Calculated properties

Within MACE-MPA-0 (machine-learned potential), α-Si3N4 (P31c) (+1% biaxial strain in the (11-20) plane) is found to have an energy relative to the unstrained cell of 3.017 meV/atom and a mean in-plane stress, positive in tension of 4.486 GPa.
SnGeSi (P-3m1) (-2.25% uniaxial strain along [11-20]) was studied in PET-OMAD-S (machine-learned potential), where its energy relative to the unstrained cell equals 3.330 meV/atom and its uniaxial stress, positive in tension equals -1.884 GPa.
Li3CuB4C4 (P2/m) (under uniaxial strain of +3% in the [001] direction) was studied in DFT (PBE), where its energy relative to the unstrained cell equals 1.153 meV/atom and its uniaxial stress, positive in tension equals 1.542 GPa.
BaTiSi3O9 (P-6c2) ((10-10)-plane biaxial strain: +1%) was studied in DFT (r2SCAN), where its energy relative to the unstrained cell equals 1.741 meV/atom and its mean in-plane stress, positive in tension equals 2.310 GPa.
Cs2PdI6 (I4/mmm) (-1% biaxial strain in the (001) plane) was studied in DFT (PBEsol), where its energy relative to the unstrained cell equals 0.903 meV/atom and its mean in-plane stress, positive in tension equals -0.367 GPa.
Within DFT (PBEsol), Cu3AsS4 (Pmn21) (+1.5% biaxial strain in the (001) plane, other dimensions held) is found to have an energy relative to the unstrained cell of 4.467 meV/atom and a mean in-plane stress, positive in tension of 2.771 GPa.
Within CHGNet 0.3.0 (machine-learned potential), Ba3WO6 (R-3) ((0001)-plane biaxial strain: +1.6%) is found to have an energy relative to the unstrained cell of 2.456 meV/atom and a mean in-plane stress, positive in tension of 1.322 GPa.
BaSr2Sn3O9 (P4/mmm) (+2.4% uniaxial strain along [110], other dimensions held) was studied in DFT (r2SCAN), where its energy relative to the unstrained cell equals 6.517 meV/atom and its uniaxial stress, positive in tension equals 6.668 GPa.
ordered CdS0.75Te0.25 (P3m1) ((0001)-plane biaxial strain: -2.4%) was studied in DFT-LDA, where its energy relative to the unstrained cell equals 9.360 meV/atom and its mean in-plane stress, positive in tension equals -2.411 GPa.
HfCo4Al8 (I4/mmm) (+4.5% biaxial strain in the (110) plane) was studied in MACE-MPA-0 (machine-learned potential), where its energy relative to the unstrained cell equals 44.67 meV/atom and its mean in-plane stress, positive in tension equals 10.68 GPa.
FePtPdNi (Pmmm) ((010)-plane biaxial strain: -0.75%) was studied in EAM (force field), where its energy relative to the unstrained cell equals 0.834 meV/atom and its mean in-plane stress, positive in tension equals -1.400 GPa.
A nanosheet of Re3Te2Se2Br (biaxially strained in plane by +1%) was studied in DFT (PBEsol), where its energy relative to the unstrained cell equals 1.638 meV/atom and its mean in-plane stress, positive in tension equals 0.877 N/m.
Within PET-OMAD-S (machine-learned potential), monoclinic Ag2Te (sheared by +3% between the [010] and [100] axes) is found to have an energy relative to the unstrained cell of 1.044 meV/atom and a shear stress of 0.512 GPa.
Within PET-OMat-S (machine-learned potential), MnFeCo6 (P4/mmm) (+2.4% biaxial strain in the (100) plane) (remark: doubtful) is found to have an energy relative to the unstrained cell of -0.977 meV/atom and a mean in-plane stress, positive in tension of -0.253 GPa.
Within PBE+D3(BJ), ordered Al2S1.5Se1.5 (P2/m) (under uniaxial strain of -1.5% in the [100] direction) is found to have an energy relative to the unstrained cell of 1.917 meV/atom and a uniaxial stress, positive in tension of -2.058 GPa.
rock-salt PbTe (Fm-3m) (+2.4% biaxial strain in the (111) plane, other dimensions held) was studied in GFN1-xTB (tight binding), where its energy relative to the unstrained cell equals 21.43 meV/atom and its mean in-plane stress, positive in tension equals 4.513 GPa.